Calculated properties

compound	space group	method	result	measured
orthorhombic La<sub>3</sub>Rh<sub>4</sub>Ge<sub>4</sub>	Immm	r2SCAN meta-GGA	density 8.24 g/cm³; energy above competing phases -17 meV/atom; cohesive energy 5.45 eV/atom; states at Fermi level 0.48 per eV per atom	density = 8.32 g/cm³ (U3Ni4Si4 type)
cubic CaCu<sub>6</sub>O<sub>8</sub>	Fm-3m	HSE06 hybrid DFT	volume 12.9 Å³/atom	-
tetragonal Sc<sub>3</sub>MgRu<sub>2</sub>	P4/mmm	r²SCAN, Reuss's bound at 300 K	Reuss bulk modulus at 300 K by r2SCAN 75.6 GPa	-
tetragonal Ti<sub>3</sub>W	P4/mmm	r2SCAN meta-GGA	net moment 0.00 μB/atom	-
monoclinic Mg<sub>17</sub>HgAl<sub>11</sub>	Cm	r2SCAN meta-GGA	volume 19.8 Å³/atom	-
orthorhombic CsLaCdTe<sub>3</sub>	Cmcm	DD-r²SCANH with spin-orbit coupling	excess of the least direct gap over the band gap by DD-r2SCANH 0.05 eV	-
orthorhombic Rb<sub>2</sub>CuTaS<sub>4</sub>	Fddd	r²SCAN+rVV10	energy of formation -1.27 eV/atom	-
monoclinic Ca<sub>5</sub>P<sub>8</sub> (131)	C2/m	r2SCAN meta-GGA	ionization energy 4.36 eV	-